Computed values

We ran rev-vdW-DF2//r2SCAN+rVV10 on an inhibitor layer of FC6H4NH2 (bound by FC6H4NH2 + OH* → C6H5NF* + H2O) on amorphous HfO₂ with 6.7 OH per 100 Å² of surface (1.19 nm² of surface per supercell) (remark: r2SCAN+rVV10 missed its lab check on layers' densities and losses; one patch of a glass that a learned potential made) and found that its ΔE per molecule added, θ = 0 → 0.8 nm⁻² is 0.34 eV.